Cu [Fm-3m], solute Sb on the (100) surface, unreconstructed, with the step along [011], on the vicinal (9 -1 1) surface with terraces 11.4 Å wide, one Sb per 7.6 Å of step, with Sb in place of a top-layer Cu atom in the terrace's middle / PBEsol / height above the unrelaxed terrace 0.54 Å / shortest Sb-Cu distance 2.61 Å